Simulation summary

PBEsol gives Ni<sub>9</sub>Co<sub>3</sub>Fe<sub>4</sub> [R-3m, no. 166] a density of states within about 0.4 eV of the Fermi level of 0.848 states/eV per atom, a spin polarisation near the Fermi level of -47.33 %, a shear modulus (Hill average) of 111.1 GPa, a Young's modulus (Hill average) of 287.0 GPa, an elastic constant C11 of 412.7 GPa and an elastic constant C12 of 161.9 GPa.

r2SCAN+SOC gives lutetium incorporated on the yttrium sublattice in AlPt<sub>3</sub>Y<sub>2</sub>Si<sub>4</sub> [P-4m2, no. 115] (sublattice concentration 1/8) a density of states within about 0.4 eV of the Fermi level of 0.259 states/eV per atom.

PBEsol predicts that Al<sub>2</sub>Ru<sub>3</sub>Ge [P2/m, no. 10] has a density of states within about 0.4 eV of the Fermi level of 0.576 states/eV per atom.

SCAN+rVV10 gives a neutral oxygen monovacancy in AlTi<sub>2</sub>O [P6<sub>3</sub>/mmc, no. 194] (supercell size: 32 atoms) a density of states within about 0.4 eV of the Fermi level of 0.606 states/eV per atom.